- β-Ga2O3:Nb (C2/m) with [Nb] = 3.2×10²¹ cm⁻³ (8.33% of the Ga sites), periodic array of neutral dopants, site beside 6 O, at the undoped r2SCAN lattice, site symmetry m, no spin-orbit coupling: TASK on r2SCAN geometries (remark: not checked against measurements; dopant states pin the Fermi level, so the carrier count is an estimate) Nb contribution to the conduction band minimum 5.0 %, exchange splitting of the conduction band minimum (minority minus majority spin) 0.053 eV